1. magnesium lanthanum antimonide Mg8LaSb6 (space group R-3), Pb incorporated on the Sb sublattice, 1/12 substitution: DFT-HSE06 (remark: doubtful) density of states within about 0.4 eV of the Fermi level 0.162 states/eV per atom
2. Ta-Rh compound Ta4Rh3 (space group P6/mmm), neutral Ta antisite on the Rh site, 28-site supercell: DFT-r2SCAN density of states within about 0.4 eV of the Fermi level 0.772 states/eV per atom
3. Hf-Cu-Al compound HfCu2Al (space group P6_3/mmc): DFT-r2SCAN density of states within about 0.4 eV of the Fermi level 0.331 states/eV per atom
4. niobium titanium selenide Nb2TiSe6, Cl incorporated on the Se sublattice (next to 1 Nb and 2 Ti) in a sheet, 1/18 substitution: DFT-HSE06 density of states within about 0.4 eV of the Fermi level 0.232 states/eV per atom